Computed values

crystal	system	theory	mean nearest-neighbor separation [angstrom]	vertical height h between the lowest and highest atoms [angstrom]	nearest-neighbour distance from a substitution site to the rest of the slab [angstrom]
MgTe	(110) film, about 12 Å thick, with Se for the outermost Te	PBEsol	2.732	10.39	2.616